Simulation summary

1. diamond cubic Si [No. 227], niobium at an interstitial site, charge 0, spin 1/2, about C3v symmetry, nucleus: Si with 4 Si at 2.31 to 2.40 Å and 1 Nb at 2.52 Å, 2.52 Å from the atom with the most spin: PBEsol on HSE06 geometries (remark: sensitive to the k-mesh; rough, as it's sensitive to the k-mesh; the isotropic part lacks core polarization) A_iso(²⁹Si) -1.89 MHz, ²⁹Si dipolar hyperfine coupling T (A∥ = a_iso + 2T) -0.97 MHz